Simulation summary

HSE06+SOC run on LiBaAs (P6̄m2), p-type transport finished: S (300 K, doping 1e+18 cm⁻³) = 423 uV/K, S (300 K, doping 1e+19 cm⁻³) = 235 uV/K, S (300 K, doping 1e+20 cm⁻³) = 100 uV/K, S (300 K, doping 1e+21 cm⁻³) = 37 uV/K
r²SCAN+SOC run on MgGa4O7 (C2/c), holes finished: S (300 K, doping 1e+18 cm⁻³) = 659 uV/K, S (300 K, doping 1e+19 cm⁻³) = 462 uV/K, S (300 K, doping 1e+20 cm⁻³) = 272 uV/K, S (300 K, doping 1e+21 cm⁻³) = 123 uV/K
r²SCAN+SOC run on Y4MgSe7 (Cm), holes (remark: The undoped crystal's own electrons and holes change the coefficient by 10 μV/K or more up to 10¹⁸ per cm³ at 900 K, and the second set's often at heavier doping and lower temperature too. Those values hang on the gap, and on giving electrons and holes the same relaxation time. r2SCAN usually makes a gap too narrow. HSE06 gives these bands a gap of 1.31 eV) finished: S (300 K, doping 1e+18 cm⁻³) = 450 uV/K, S (300 K, doping 1e+19 cm⁻³) = 258 uV/K, S (300 K, doping 1e+20 cm⁻³) = 98 uV/K, S (300 K, doping 1e+21 cm⁻³) = 28 uV/K
HSE06+SOC run on hexagonal LiCdBO₃, conduction-band electrons finished: S (300 K, doping 1e+18 cm⁻³) = -402 uV/K, S (300 K, doping 1e+19 cm⁻³) = -212 uV/K, S (300 K, doping 1e+20 cm⁻³) = -67 uV/K
r²SCAN+SOC run on ZnIn₂SnAs₄ (I4̄2m), conduction-band electrons (remark: The undoped crystal's own electrons and holes change the coefficient by 10 μV/K or more up to 10¹⁸ per cm³ at 600 K and up to 10¹⁸ at 900 K, and the second set's often at heavier doping and lower temperature too. Those values hang on the gap, and on giving electrons and holes the same relaxation time. r2SCAN usually makes a gap too narrow. HSE06 gives these bands a gap of 0.49 eV) finished: S (300 K, doping 1e+18 cm⁻³) = -77 uV/K, S (300 K, doping 1e+19 cm⁻³) = -34 uV/K
r²SCAN+SOC run on Na2PdP2O7 (C2/c), electrons (remark: The electrons are so heavy that they may hop rather than move in bands, which the calculation assumes) finished: S (300 K, doping 1e+18 cm⁻³) = -723 uV/K, S (300 K, doping 1e+19 cm⁻³) = -524 uV/K, S (300 K, doping 1e+20 cm⁻³) = -326 uV/K, S (300 K, doping 1e+21 cm⁻³) = -127 uV/K
r²SCAN+SOC run on SrHfTeO₆ (P3̄1c), conduction-band electrons finished: S (300 K, doping 1e+18 cm⁻³) = -454 uV/K, S (300 K, doping 1e+19 cm⁻³) = -261 uV/K, S (300 K, doping 1e+20 cm⁻³) = -103 uV/K, S (300 K, doping 1e+21 cm⁻³) = -33 uV/K
HSE06+SOC run on LiSbF₄ (P2₁3), conduction-band electrons finished: S (300 K, doping 1e+18 cm⁻³) = -765 uV/K, S (300 K, doping 1e+19 cm⁻³) = -567 uV/K, S (300 K, doping 1e+20 cm⁻³) = -368 uV/K, S (300 K, doping 1e+21 cm⁻³) = -169 uV/K